terbium dodecaboride in #225 by PET-OMat-S (machine-learned potential) → average volume per atom 8.1 A^3/atom
Mg$_3$S$_2$SeTeZn in #25 by DFT-r2SCAN → average volume per atom 25.0 A^3/atom
AuAg3In8 in Pm-3m by SevenNet-0 (machine-learned potential) → average volume per atom 25.3 A^3/atom
As5P3 in P1 by vdW-DF2 → average volume per atom 26.1 A^3/atom